{"formula": "ferruccite (NaBF4)", "case": "+3.6% shear strain between [010] and [001]", "expt.": "unstrained NaBF4 (Cmcm): refractive index = 1.301 (at 589 nm, least principal value)", "xc": "r²SCAN", "lowest zone-centre optic mode frequency (negative when imaginary) [1/cm]": 39.86, "relative permittivity ε_r (electronic contribution, averaged over directions)": 1.757, "polarization-averaged long-wavelength refractive index": 1.325}
{"formula": "AsI3", "sg": "P6_3, no. 173", "case": "on the lattice of PI3", "xc": "r2SCAN+D3(BJ)", "lowest zone-centre optic mode frequency (negative when imaginary) [1/cm]": 31.33}
{"formula": "ZnCdSrAs2", "sg": "P3m1, no. 156", "case": "+1% biaxial strain in the (0001) plane", "xc": "SevenNet-l3i5 (machine-learned potential)", "lowest zone-centre optic mode frequency (negative when imaginary) [1/cm]": 58.74}
{"formula": "Fe3CoPd3Ni5", "sg": "Pmm2", "xc": "MACE-MPA-0 (machine-learned potential)", "lowest zone-centre optic mode frequency (negative when imaginary) [1/cm]": 92.74}
{"formula": "Hf2Zr3C5", "sg": "R-3m", "xc": "PET-OMAD-S (machine-learned potential)", "lowest zone-centre optic mode frequency (negative when imaginary) [1/cm]": 84.25}
{"formula": "Cr2PAs", "sg": "P-6m2, no. 187", "xc": "PET-OMat-S (machine-learned potential)", "lowest zone-centre optic mode frequency (negative when imaginary) [1/cm]": 190.5}
{"formula": "GeSi7", "sg": "P-43m, no. 215", "case": "+1% uniaxial strain along [111]", "xc": "Tersoff (force field)", "lowest zone-centre optic mode frequency (negative when imaginary) [1/cm]": 202.5}
{"formula": "MgS", "sg": "P63mc", "expt.": "MgS (Fm-3m): refractive index = 2.268 (at 589 nm, 298 K); MgS (rock-salt, Fm-3m): electronic permittivity = 5.11", "xc": "PBE", "lowest zone-centre optic mode frequency (negative when imaginary) [1/cm]": 35.52, "relative permittivity ε_r (electronic contribution, averaged over directions)": 4.039, "polarization-averaged long-wavelength refractive index": 2.010, "Δn (n_e − n_o)": 0.006}